DFT results

Crystal	Space group	Case	Functional	Remark	Result
trigonal Mg$_2$Zn$_4$S$_3$Se$_3$	P3m1, #156	Ga incorporated on the Zn sublattice (site 2 of 4), 1 in 12	PBEsol0	doubtful	net spin magnetization integrated over the cell 0.500 μ_B; maximum spin magnetic moment on a single atom 0.164 μ_B
ScGaAl2P4	P4/mmm	neutral Ga vacancy, under +3% of biaxial strain in the (001) plane, 32-atom cell, from the pure elements	MACE-MPA-0 (machine-learned potential)	-	formation energy 2.0 eV
InGa2P2As	Imm2	-	PET-MAD-S 1.6 (machine-learned potential)	-	lowest ω$_{opt}$(Γ) (< 0 if imaginary) 66.41 1/cm
TaWS4	Pmma	sheet, 2 layers	PBE+D3(BJ)	-	cleavage energy E$_{cl}$ 0.6 J/m^2
tetragonal CoPdNi intermetallic	I4mm, #107	(100)-oriented surface, 5.3 Å film	DFT (PBE)	-	surface energy γ 1.9 J/m^2
L10 PtZn	P4/mmm	(110) surface, 10.2 Å film	revPBE	-	work function Φ 4.5 eV
Zn3SeTe2	I-4m2	Sb substituting for Te, 1 in 10	PBE+D3	doubtful	net spin magnetization integrated over the cell 0.409 μ_B; maximum spin magnetic moment on a single atom 0.120 μ_B
ZnS	-	(10-10) film, about 10 Å thick	HSE06@PBE	-	E$_{vac}$ − E$_{VBM}$ 6.8 eV